First-principles data

We ran LAK on r²SCAN geometries on an In atom (bonded to 6 O; 3.79 Å from the defect) at an O vacancy (charge +2; the missing O was bonded to 3 In and 1 Ga; nearest metals In at 2.1 Å, In at 2.5 Å, In at 2.5 Å, Ga at 2.8 Å and Ga at 3.7 Å) in amorphous In-Ga-Zn oxide (In:Ga:Zn = 3:2:1) (remark: such values missed their lab check, which had only other elements; a learned potential made the glass) and found that its ¹¹⁵In nuclear quadrupole coupling constant (C_Q) is 233 MHz.